DFT results

Q: What does rev-vdW-DF2 give for atomic H on Si-terminated PtSi(011) (b < a < c setting) with 15.8 Si per nm² preadsorbed (in-plane cell area 1.58 nm²) (remark: the surface itself rearranges; the layer rearranges into a lower form than its reference; an adsorbed state may be short-lived; the search may have missed a lower arrangement of the layer)?
A: The Bader net charge Q$_{ads}$ is -0.62 e, the change in work function due to adsorption is 0.08 eV and the maximum harmonic vibrational wavenumber of the adsorbate is 2072 cm-1.

Q: What does rev-vdW-DF2 give for atomic I adsorbed on Si-terminated TaSi2(10-12) precovered with 15.7 Si per nm² (1.53 nm² cell) (remark: the surface itself rearranges; the layer rearranges into a lower form than its reference; the layer is metastable)?
A: The Bader net charge Q$_{ads}$ is -0.45 e, the change in work function due to adsorption is -0.01 eV and the maximum harmonic vibrational wavenumber of the adsorbate is 133 cm-1.

Q: What does rev-vdW-DF2 give for CH3CH(CH3)OH adsorbed on Mo(110) precovered with 10.7 CO per nm² (1.12 nm² cell)?
A: The Bader net charge Q$_{ads}$ is 0.11 e, the change in work function due to adsorption is -0.05 eV and the maximum harmonic vibrational wavenumber of the adsorbate is 3659 cm-1.

Task: estimate the rev-vdW-DF2 result for hydrogen atom adsorbed on Ni/Si-terminated NiSi (111) at a CH$_3$ precoverage of 5.2 per nm² (in-plane cell area 1.16 nm²).
Answer: Bader net charge Q$_{ads}$ -0.47 e, change in work function due to adsorption -0.02 eV and maximum harmonic vibrational wavenumber of the adsorbate 1408 cm-1